## InGaZnO4 in a low-density amorphous state at 4.75 g/cm³, O atom (bonded to 2 In and 2 Zn; 2.73 Å from the defect) at an O vacancy (charge +2; the missing O was bonded to 1 In, 1 Ga and 1 Zn; nearest metals Zn at 1.7 Å, In at 2.3 Å, Ga at 2.3 Å, Ga at 3.3 Å and Zn at 3.5 Å)
LAK on r2SCAN geometries results
remark: such values missed their lab check; a learned potential made the glass
nuclear quadrupole coupling constant C_Q of ¹⁷O: 2.48 MHz

## amorphous oxide with a metal composition of In:Ga:Zn = 3:1:1, O atom (bonded to 3 In; 3.19 Å from the defect) at interstitial H (charge -1; as H on metal; nearest metals In at 1.8 Å, In at 2.2 Å, Ga at 2.9 Å, In at 3.0 Å and Zn at 3.7 Å)
r2SCAN meta-GGA results
remark: such values missed their lab check; a learned potential made the glass; usually not the lowest form at this charge; includes a lasting rearrangement of the glass
nuclear quadrupole coupling constant C_Q of ¹⁷O: 5.06 MHz
asymmetry parameter η of the electric field gradient tensor: 0.28

## amorphous In2O3, O atom (bonded to 4 In at 2.12 to 2.42 Å), melt-quench model no. 3, without defects
r2SCAN with semicore states results
remark: such values missed their lab check; a learned potential made the glass; the sign means little, as η is near 1
nuclear quadrupole coupling constant C_Q of ¹⁷O: -2.16 MHz

## non-crystalline In-Ga oxide of metal composition In:Ga = 1:2, O atom (bonded to 2 In and 2 Ga; 2.22 Å from the defect) at an O vacancy (charge +2; the missing O was bonded to 2 In and 1 Ga; nearest metals Ga at 2.1 Å, In at 2.4 Å, In at 2.7 Å, Ga at 3.0 Å and Ga at 3.4 Å)
LAK on r2SCAN geometries results
remark: such values missed their lab check; a learned potential made the glass
nuclear quadrupole coupling constant C_Q of ¹⁷O: 2.00 MHz

## amorphous In-Ga-Zn oxide (In:Ga:Zn = 2:2:1), O atom (bonded to 2 Ga and 1 Zn at 1.83 to 1.90 Å), defect-free, quenched sample 5
r2SCAN with semicore states results
remark: such values missed their lab check; a learned potential made the glass
nuclear quadrupole coupling constant C_Q of ¹⁷O: 5.83 MHz

## amorphous Ga2O3, O atom (bonded to 3 Ga; 3.17 Å from the defect) at an O vacancy holding one H (charge +1; as H on metal; the missing O was bonded to 3 Ga; nearest metals Ga at 1.7 Å, Ga at 2.0 Å, Ga at 2.0 Å, Ga at 2.9 Å and Ga at 3.1 Å)
HSE06 on r2SCAN geometries results
remark: such values missed their lab check; a learned potential made the glass
nuclear quadrupole coupling constant C_Q of ¹⁷O: 5.36 MHz

## amorphous oxide with a metal composition of In:Ga:Zn = 4:2:3, O atom (bonded to 4 In; 4.00 Å from the defect) at an O vacancy holding two H (charge +2; as one H on metal and a hydroxyl; the missing O was bonded to 3 In and 1 Zn; nearest metals In at 2.0 Å, Zn at 2.1 Å, In at 2.3 Å, In at 2.7 Å and Ga at 3.1 Å)
r2SCAN meta-GGA results
remark: such values missed their lab check; a learned potential made the glass
nuclear quadrupole coupling constant C_Q of ¹⁷O: -3.46 MHz
asymmetry parameter η of the electric field gradient tensor: 0.15

## amorphous oxide with a metal composition of In:Ga:Zn = 3:1:2, O atom (bonded to 1 In, 1 Ga and 2 Zn; 3.91 Å from the defect) at an O vacancy (charge +2; the missing O was bonded to 2 In and 1 Zn; nearest metals Zn at 2.0 Å, In at 2.3 Å, In at 2.6 Å, Ga at 3.2 Å and Zn at 3.3 Å)
LAK on r2SCAN geometries results
remark: such values missed their lab check; a learned potential made the glass
nuclear quadrupole coupling constant C_Q of ¹⁷O: 2.46 MHz

## amorphous oxide with a metal composition of In:Ga:Zn = 2:3:1, O atom (bonded to 3 Ga; 2.75 Å from the defect) at an O vacancy (charge 0; the missing O was bonded to 1 In and 2 Ga; nearest metals In at 1.4 Å, Ga at 2.0 Å, Ga at 2.5 Å, Zn at 3.5 Å and Ga at 3.5 Å)
LAK on r2SCAN geometries results
remark: such values missed their lab check; a learned potential made the glass
nuclear quadrupole coupling constant C_Q of ¹⁷O: 4.97 MHz

## amorphous In-Ga-Zn oxide (In:Ga:Zn = 2:1:2), O atom (bonded to 2 In, 1 Ga and 1 Zn; 3.32 Å from the defect) at an O vacancy (charge +2; the missing O was bonded to 1 In and 2 Ga; nearest metals Ga at 2.6 Å, In at 2.7 Å, Ga at 2.8 Å, Zn at 3.3 Å and Ga at 3.3 Å)
r2SCAN meta-GGA results
remark: such values missed their lab check; a learned potential made the glass
nuclear quadrupole coupling constant C_Q of ¹⁷O: 3.12 MHz
asymmetry parameter η of the electric field gradient tensor: 0.45

## non-crystalline In-Ga oxide of metal composition In:Ga = 3:1, O atom (bonded to 2 In and 1 Ga; 3.31 Å from the defect) at an O vacancy (charge +2; the missing O was bonded to 1 In and 2 Ga; nearest metals Ga at 2.1 Å, In at 2.3 Å, Ga at 2.8 Å, In at 3.4 Å and Ga at 3.4 Å)
r2SCAN meta-GGA results
remark: such values missed their lab check; a learned potential made the glass; includes a lasting rearrangement of the glass
nuclear quadrupole coupling constant C_Q of ¹⁷O: 4.97 MHz
asymmetry parameter η of the electric field gradient tensor: 0.36

## non-crystalline In-Zn oxide of metal composition In:Zn = 5:1, O atom (bonded to 4 In; 2.79 Å from the defect) at interstitial H (charge +1; as a hydroxyl; nearest metals In at 2.6 Å, In at 2.7 Å, In at 2.7 Å, In at 2.8 Å and In at 3.0 Å)
r2SCAN meta-GGA results
remark: such values missed their lab check; a learned potential made the glass
nuclear quadrupole coupling constant C_Q of ¹⁷O: -1.27 MHz
asymmetry parameter η of the electric field gradient tensor: 0.83

## amorphous oxide with a metal composition of In:Ga:Zn = 1:4:1, O atom (bonded to 2 In and 2 Ga; 3.68 Å from the defect) at an O vacancy holding one H (charge -1; as H on metal; the missing O was bonded to 1 In and 2 Ga; nearest metals Ga at 1.4 Å, In at 1.9 Å, Ga at 2.1 Å, In at 3.4 Å and Ga at 3.5 Å)
r2SCAN meta-GGA results
remark: such values missed their lab check; a learned potential made the glass; metals trap two of the electrons, and in HSE06 such forms are almost never as stable as charge +1
nuclear quadrupole coupling constant C_Q of ¹⁷O: 2.82 MHz
asymmetry parameter η of the electric field gradient tensor: 0.39

## amorphous oxide with a metal composition of In:Ga:Zn = 1:2:1, O atom (bonded to 1 In and 2 Ga; 2.49 Å from the defect) at interstitial H (charge -1; as a hydroxyl; nearest metals Zn at 2.3 Å, Ga at 2.4 Å, Zn at 2.9 Å, In at 2.9 Å and Ga at 3.0 Å)
HSE06 on r2SCAN geometries results
remark: such values missed their lab check; a learned potential made the glass; metals trap two of the electrons, and in HSE06 such forms are almost never as stable as charge +1; includes a lasting rearrangement of the glass
nuclear quadrupole coupling constant C_Q of ¹⁷O: 3.24 MHz

## amorphous In-Ga-Zn oxide (In:Ga:Zn = 1:3:6), O atom (bonded to 1 In, 1 Ga and 2 Zn; 3.00 Å from the defect) at an O vacancy holding two H (charge 0; as two H on metals; the missing O was bonded to 1 In, 1 Ga and 2 Zn; nearest metals Ga at 1.8 Å, Zn at 1.8 Å, Zn at 2.5 Å, In at 2.9 Å and Zn at 3.5 Å)
HSE06 on r2SCAN geometries results
remark: such values missed their lab check; a learned potential made the glass; includes a lasting rearrangement of the glass
nuclear quadrupole coupling constant C_Q of ¹⁷O: 2.61 MHz

## amorphous oxide with a metal composition of In:Ga:Zn = 4:1:1, O atom (bonded to 1 In, 1 Ga and 2 Zn; 3.09 Å from the defect) at interstitial H (charge +1; as a hydroxyl; nearest metals Zn at 2.3 Å, In at 2.6 Å, Ga at 2.7 Å, In at 2.7 Å and In at 2.9 Å)
LAK on r2SCAN geometries results
remark: such values missed their lab check; a learned potential made the glass; includes a lasting rearrangement of the glass
nuclear quadrupole coupling constant C_Q of ¹⁷O: -2.41 MHz

## non-crystalline In-Zn oxide of metal composition In:Zn = 1:2, O atom (bonded to 3 In and 2 Zn; 3.59 Å from the defect) at interstitial H (charge -1; as H on metal; nearest metals Zn at 1.6 Å, In at 2.3 Å, In at 2.5 Å, Zn at 2.8 Å and In at 3.1 Å)
HSE06 on r2SCAN geometries results
remark: such values missed their lab check; a learned potential made the glass; the structure isn't a minimum in HSE06; usually not the lowest form at this charge; includes a lasting rearrangement of the glass
nuclear quadrupole coupling constant C_Q of ¹⁷O: -1.86 MHz

## amorphous oxide with a metal composition of In:Ga:Zn = 1:3:2, O atom (bonded to 1 In, 1 Ga and 1 Zn; 1.78 Å from the defect) at interstitial H (charge -1; as a hydroxyl; nearest metals Ga at 2.4 Å, In at 2.7 Å, In at 2.8 Å, Ga at 3.1 Å and Zn at 3.4 Å)
LAK on r2SCAN geometries results
remark: such values missed their lab check; a learned potential made the glass; metals trap two of the electrons, and in HSE06 such forms are almost never as stable as charge +1; the sign means little, as η is near 1
nuclear quadrupole coupling constant C_Q of ¹⁷O: 2.81 MHz

## non-crystalline Ga-Zn oxide of metal composition Ga:Zn = 1:2, O atom (bonded to 1 Ga and 3 Zn; 3.98 Å from the defect) at interstitial H (charge -1; as a hydroxyl; nearest metals Zn at 2.4 Å, Ga at 2.4 Å, Zn at 2.4 Å, Zn at 2.7 Å and Zn at 2.7 Å)
r2SCAN meta-GGA results
remark: such values missed their lab check; a learned potential made the glass; metals trap two of the electrons, and in HSE06 such forms are almost never as stable as charge +1
nuclear quadrupole coupling constant C_Q of ¹⁷O: -2.67 MHz
asymmetry parameter η of the electric field gradient tensor: 0.44

## non-crystalline In-Ga oxide of metal composition In:Ga = 1:1, O atom (bonded to 1 In and 2 Ga; 2.99 Å from the defect) at an O vacancy holding one H (charge -1; as H on metal; the missing O was bonded to 1 In and 2 Ga; nearest metals Ga at 1.9 Å, Ga at 2.1 Å, In at 2.2 Å, In at 3.5 Å and Ga at 3.7 Å)
LAK on r2SCAN geometries results
remark: such values missed their lab check; a learned potential made the glass; metals trap two of the electrons, and in HSE06 such forms are almost never as stable as charge +1
nuclear quadrupole coupling constant C_Q of ¹⁷O: 4.48 MHz

## amorphous oxide with a metal composition of In:Ga:Zn = 5:1:3, O atom (bonded to 1 In and 3 Zn; 3.10 Å from the defect) at an O vacancy holding two H (charge +2; as one H on metal and a hydroxyl; the missing O was bonded to 3 In and 1 Ga; nearest metals Ga at 1.8 Å, In at 2.3 Å, In at 2.3 Å, In at 2.3 Å and In at 3.5 Å)
r2SCAN meta-GGA results
remark: such values missed their lab check; a learned potential made the glass
nuclear quadrupole coupling constant C_Q of ¹⁷O: 3.11 MHz
asymmetry parameter η of the electric field gradient tensor: 0.07

## amorphous oxide with a metal composition of In:Ga:Zn = 1:1:4, O atom (bonded to 4 Zn; 2.48 Å from the defect) at an O vacancy (charge +2; the missing O was bonded to 1 In and 3 Zn; nearest metals Zn at 1.9 Å, Zn at 2.1 Å, In at 2.2 Å, Zn at 2.5 Å and Zn at 3.6 Å)
LAK on r2SCAN geometries results
remark: such values missed their lab check; a learned potential made the glass
nuclear quadrupole coupling constant C_Q of ¹⁷O: 1.81 MHz